Computed values

At the r²SCAN level, Al_Ge (next to 1 Ga and 2 Ge) in monoclinic Ga2Ca3Ge4 in #12 (1 out of 12) shows a lattice constant a of 11.91 Å, a lattice constant b of 4.082 Å, a lattice constant c of 8.743 Å, a mean distance from the doped site to its 3 nearest neighbours of 2.536 Å and a change in volume per atom of 0.367 %.

According to PBEsol, Nb_Cd in B1 cadmium selenide (1 out of 16) has a lattice constant a of 5.630 Å, a mean distance from the doped site to its 6 nearest neighbours of 2.638 Å and a change in volume per atom of 0.116 %.

At the r²SCAN level, Ni substituting for Co (site 1 of 2) in Ta2Ru3Co3 in Pmm2 (1 in 12) shows a lattice constant a of 3.755 Å, a lattice constant b of 5.321 Å, a lattice constant c of 5.289 Å, a mean distance from the doped site to its 12 nearest neighbours of 2.637 Å and a change in volume per atom of 0.071 %.

According to r²SCAN, Sn_Ga in tetragonal GaCu2AgS4 in #121 (1 out of 4) has a lattice constant a of 5.465 Å, a lattice constant c of 10.49 Å, a mean distance from the doped site to its 4 nearest neighbours of 2.427 Å and a change in volume per atom of 1.826 %.